Calculated properties

Compound, Space group, Case, Functional, Remark, Result
CaBe2CS, P3m1, +3.6% biaxial strain in the (0001) plane, PBEsol+D3(BJ), -, E(ε) − E(0) 24.23 meV per atom; mean in-plane stress σ_∥ (positive = tensile) 8.204 GPa
Ag2CO3, P21/m, -0.8% uniaxial strain along [010], r²SCAN, -, distance from O to its farthest first-shell neighbor 1.302 Å; average transverse strain 0.308 %
LaBC, I4mm, -, PET-OMat-S (machine-learned potential), -, mean atomic volume 18.7 Å3/atom
ScAgF4, R-3m, -, optB88-vdW, -, conduction-band effective mass 0.65 m_0
HfZrO4, Pc, at 4 GPa, CHGNet 0.3.0 (machine-learned potential), -, mean atomic volume 11.7 Å3/atom
Sr4SbNbO8, C2/m, -, SevenNet-l3i5 (machine-learned potential), -, bulk modulus K 81 GPa
ordered In0.5Ga0.5P0.5As0.5, P3m1, at 1 GPa, GFN1-xTB (tight binding), -, softest optical mode frequency at q = 0 (negative if unstable) 35.64 cm^-1
ordered Sc0.5In0.5N, R-3m, -, PW91, -, mean atomic volume 12.2 Å3/atom
InGaAl2Sb4, Pmm2, -, MACE-MPA-0+D3(BJ) (machine-learned potential), -, mean atomic volume 30.2 Å3/atom
BC2N, P2221, -1% axial strain in the [001] direction, MACE-MPA-0+D3(BJ) (machine-learned potential), -, mean atomic volume 5.9 Å3/atom
SnSi2Ge3, P3m1, "+2.4% strain along [1-100], no Poisson relaxation", PET-OMAD-S (machine-learned potential), -, E(ε) − E(0) 4.702 meV per atom; uniaxial stress (tension positive) 2.632 GPa
TiMo2NiSi4, Pm, -1% axial strain in the [100] direction, SevenNet-0 (machine-learned potential), doubtful: it relaxed to a cell whose proportions differ from the given one's by over 8%, E(ε) − E(0) 0.499 meV per atom; uniaxial stress (tension positive) -1.189 GPa